DFT results

[a dielectric-dependent hybrid + spin-orbit coupling] NaSbO₃/BiGaO₃ heterojunction, coherently strained to (001)-oriented LaGaO₃: barrier height for holes going from the first layer to the second layer = -1.70 eV, calculated E_g(first layer) = 3.39 eV, calculated E_g(second layer) = 3.23 eV
[r2SCAN+rVV10 with HSE06 band edges] CoB(001) [Pnma]/Zn₂SnO₄(101) [Imma] [spinel (111)] (remark: this method failed a lab check: a barrier's change between two metals on one substrate): φ_Bn = -0.190 eV, φ_Bp = 3.01 eV
[r2SCAN+rVV10 with HSE06 band edges] Cmcm DyCl3(001) on P63/mmc InSe(0001) (remark: 4f levels left out): barrier height for holes going from the film to the substrate = -2.92 eV, barrier height for electrons going from the substrate to the film = 0.744 eV
[r2SCAN+rVV10] LaTaO₄(100) [P2₁/c]/La₂Si₂O₇(011) [P2₁/c] junction: work per unit area to separate the interface into two free surfaces = 1.71 J/m², shortest interatomic distance across the interface = 2.31 Å, interface dipole Δ = 1.78 eV
[r2SCAN+rVV10] Au(111) [Fm3̄m]/BeTe(111)A [F4̄3m] junction, fit 4: shortest interatomic distance across the interface = 2.32 Å, interface dipole Δ = -0.777 eV
[r2SCAN+rVV10] YScO₃(001) [Pnma]/Mg₂Sn(110) [Fm3̄m] junction: work per unit area to separate the interface into two free surfaces = 1.39 J/m², shortest interatomic distance across the interface = 1.99 Å, interface dipole Δ = -1.62 eV
[r2SCAN+rVV10] SrO(100) [Fm3̄m]/LiCoO₂(0001) [R3̄m] junction, fit 2: work per unit area to separate the interface into two free surfaces = 1.54 J/m², shortest interatomic distance across the interface = 1.77 Å, interface dipole Δ = 0.899 eV
[r2SCAN+rVV10] Ta(110) [Im3̄m]/Ni₂Si(100) [Pnma] junction, fit 2: work per unit area to separate the interface into two free surfaces = 4.53 J/m², shortest interatomic distance across the interface = 2.36 Å, contact potential V_c = 0.107 eV
[r2SCAN+rVV10 with HSE06 band edges] NaCl(100) [Fm3̄m]/Na₂HgO₂(001) [I4/mmm]: barrier height for holes going from the film to the substrate = -2.62 eV, barrier height for electrons going from the substrate to the film = 1.28 eV
[r2SCAN] Zr₆Hg₂O in Fm3̄m, cubic: volume per atom = 19.8 Å3/atom
[r2SCAN+rVV10 with HSE06 band edges] ScN(100) [Fm3̄m]/ZrO₂(100) [Pca2₁]: barrier height for holes going from the film to the substrate = 2.53 eV, barrier height for electrons going from the substrate to the film = -2.05 eV
[r2SCAN+rVV10] NbN(101̄0) [P6̄m2]/TbHg(110) [Pm3̄m] junction: work per unit area to separate the interface into two free surfaces = 2.52 J/m², shortest interatomic distance across the interface = 2.24 Å, contact potential V_c = 1.77 eV
[r2SCAN+rVV10 with HSE06 band edges] Ru(0001) [P6₃/mmc]/MgSb₂O₆(101) [P4₂/mnm] (remark: this method failed a lab check: a barrier's change between two metals on one substrate): φ_Bn = 0.0648 eV, φ_Bp = 3.21 eV
[r2SCAN+rVV10 with HSE06 band edges] WS2 on ZrS2 (remark: this method failed a lab check: barrier for holes): barrier height for holes going from the bottom layer to the top layer = -1.12 eV
[HSE06 + spin-orbit coupling] In₀.₆₈₇₅Ga₀.₃₁₂₅As₀.₈₁₂₅P₀.₁₈₇₅/Al₀.₆₂₅In₀.₃₇₅As heterojunction, coherently strained to (001)-oriented InP: barrier height for electrons going from the first layer to the second layer = 0.711 eV, barrier height for holes going from the first layer to the second layer = 0.240 eV, calculated E_g(first layer) = 0.660 eV, calculated E_g(second layer) = 1.61 eV
[HSE06 + spin-orbit coupling] GaSb₀.₉₃₇₅As₀.₀₆₂₅/Al₀.₉₃₇₅In₀.₀₆₂₅As heterojunction, coherently strained to (110)-oriented In₀.₄₉Ga₀.₅₁As: barrier height for electrons going from the first layer to the second layer = 0.119 eV, barrier height for holes going from the first layer to the second layer = 1.33 eV, calculated E_g(first layer) = 0.384 eV, calculated E_g(second layer) = 1.83 eV
[r2SCAN+rVV10] PbS(111) [Fm3̄m]/BaCu₂Se₂(101) [Pnma] junction: work per unit area to separate the interface into two free surfaces = 0.704 J/m², shortest interatomic distance across the interface = 3.04 Å, interface dipole Δ = -1.14 eV
[r2SCAN] Ti₂AlC on an In₂AsP(001) substrate: specific interfacial energy = -0.250 J/m²
[r2SCAN+rVV10] FeCo(110) [Pm3̄m]/SrF₂(110) [Fm3̄m] junction: shortest interatomic distance across the interface = 2.30 Å, interface dipole Δ = 2.80 eV
[HSE06 + spin-orbit coupling] AlN/Ga0.375Al0.625N heterojunction, coherently strained to (0001)-oriented Ga0.375Al0.625N (remark: this method failed a lab check: barrier for holes): barrier height for holes going from the first layer to the second layer = -0.196 eV
[HSE06 + spin-orbit coupling] Si/Ge heterojunction, coherently strained to (110)-oriented Si₀.₅Ge₀.₅: barrier height for electrons going from the first layer to the second layer = 0.392 eV, barrier height for holes going from the first layer to the second layer = -0.819 eV, calculated E_g(first layer) = 0.975 eV, calculated E_g(second layer) = 0.548 eV; vs experiment: the interface of Si with Ge: conduction band offset 0.26 eV (in size, capacitance-voltage), valence band offset 0.4 eV (Ge's edge is the higher, inferred from common Al2O3 conduction band reference, not a direct heterojunction, internal photoemission)
[a dielectric-dependent hybrid + spin-orbit coupling] β-Ga₁.₅In₀.₅O₃/β-In₀.₂₅Al₀.₇₅GaO₃ heterojunction, coherently strained to (010)-oriented β-In₀.₂₅Ga₁.₇₅O₃: barrier height for electrons going from the first layer to the second layer = 0.959 eV, calculated E_g(first layer) = 4.45 eV, calculated E_g(second layer) = 5.39 eV
[r2SCAN+rVV10] Ni₂Si(001) [Pnma]/Na₂Te(110) [Fm3̄m] junction: shortest interatomic distance across the interface = 2.57 Å, interface dipole Δ = 1.60 eV
[HSE06] Cd₅OS₄ in P4̄m2, tetragonal: calculated band gap E_g = 1.16 eV